Computed values

- Cu4NiAg (#38): EAM (force field) θD^el 236.2 K
- W2Pt2AlCu (#99), SL with (m, n) = (1, 1): EAM (force field) θD^el 213.5 K
- FeAuGa2 (Pmma): PET-OMat-S (machine-learned potential) θD^el 241.6 K
- VMoB3 (#38), SL with (m, n) = (1, 1): MACE-MPA-0 (machine-learned potential) θD^el 915.2 K
- Zr2PdAuGa2 (P-3m1), 2 + 2 superlattice: PBEsol θD^el 319.0 K
- Ni2PdPtSi2 (#99), SL with (m, n) = (1, 1): PET-OMat-S (machine-learned potential) θD^el 355.8 K
- Pt3Cu2 (R-3m): PBEsol θD^el 301.1 K
- CaMgZn2O2S2 (#156), SL with (m, n) = (1, 1): SevenNet-0 (machine-learned potential) θD^el 398.7 K
- SnSiC (I-4m2): PET-OMat-S (machine-learned potential) θD^el 336.1 K
- LiAuS (#63): PET-OMAD-S (machine-learned potential) θD^el 155.3 K
- TiCo2AsP (#156), SL with (m, n) = (1, 1): SevenNet-l3i5 (machine-learned potential) θD^el 346.5 K
- Ti4Sn2CP (#164), SL with (m, n) = (1, 1): PET-OMat-S (machine-learned potential) θD^el 443.6 K
- ScInN2 (#115), SL with (m, n) = (1, 1): LDA θD^el 397.1 K
- FrKAgAuTe2 (#156), SL with (m, n) = (1, 1): PBEsol θD^el 151.6 K
- YGaSi2 (P4/mmm): HSE06 θD^el 368.5 K
- Cr2CN (P-6m2), 1 + 1 superlattice: PET-OMat-S (machine-learned potential) θD^el 940.5 K
- Cu2PdAuSn2 (I4mm), 1 + 1 superlattice: MACE-MPA-0 (machine-learned potential) θD^el 195.9 K
- TiAg3 (#59): PET-MAD-S 1.6 (machine-learned potential) θD^el 258.1 K
- Sc4InGaS2 (P-6m2), 1 + 1 superlattice: SevenNet-l3i5 (machine-learned potential) θD^el 347.6 K
- MnV2Mo (#71): PET-OMat-S (machine-learned potential) θD^el 428.9 K
- LaCl2I (P21/m): MACE-MPA-0 (machine-learned potential) θD^el 192.4 K
- Co2PtPdCuSi (#25), SL with (m, n) = (1, 1): MACE-MPA-0 (machine-learned potential) θD^el 246.0 K
- Mg3Cd3SeSTe4 (#8), SL with (m, n) = (1, 1): PET-OMat-S (machine-learned potential) θD^el 187.5 K
- Pb2CdSnS4 (P2/m): MACE-MPA-0 (machine-learned potential) θD^el 203.2 K